Calculations on Ti2FeOs (space group Fm-3m) with r2SCAN yield a total magnetic moment per atom of 0.00 μB per atom.
Calculations on hexagonal Ti2B2S (space group P6_3/mmc) with r2SCAN+rVV10 yield a total magnetic moment per atom of 0.00 μB per atom.
With r2SCAN, we obtain for cubic lithium orthoniobate (space group P-43m) a total magnetic moment per atom of 0.00 μB per atom.
Calculations on Zr6Ni6TlPb5 (space group C222) with r2SCAN yield a total magnetic moment per atom of 0.00 μB per atom.
With r2SCAN, we obtain for trigonal Li4Mg2AlSi (space group P3m1) a total magnetic moment per atom of 0.00 μB per atom.
Calculations on cubic NaScRuH6 (space group F-43m) with r2SCAN yield a total magnetic moment per atom of 0.00 μB per atom.
Calculations on trigonal Ca3O2Te (space group P-3m1) with r2SCAN yield a total magnetic moment per atom of 0.00 μB per atom.
Calculations on hexagonal BaNi2Ge (space group P6_3/mmc) with r2SCAN yield a total magnetic moment per atom of 0.00 μB per atom.
Calculations on rhombohedral SrSn2P2 (space group R-3m) with vdW-DF3-opt2 yield a total magnetic moment per atom of 0.00 μB per atom.
With r2SCAN+rVV10, we obtain for tetragonal GeSiSe4 (space group I-4) a total magnetic moment per atom of 0.00 μB per atom.
Calculations on Zr3Os2Pt (space group P-3m1) with r2SCAN yield a total magnetic moment per atom of 0.00 μB per atom.
Calculations on monoclinic Hg2UO4 (space group P2/m) with r2SCAN+D4 yield a total magnetic moment per atom of 0.00 μB per atom.
With r2SCAN+rVV10, we obtain for tetragonal CsCaP (space group P4/nmm) a total magnetic moment per atom of 0.00 μB per atom.
With r2SCAN, we obtain for Sr3Hg2Te2 (space group R-3m) a total magnetic moment per atom of 0.00 μB per atom.
Calculations on Ca5Si2N6 (space group C2/m) with r2SCAN yield a total magnetic moment per atom of 0.00 μB per atom.
Calculations on tetragonal PdCu4Al2 (space group I4/mmm) with PBEsol yield a total magnetic moment per atom of 0.00 μB per atom.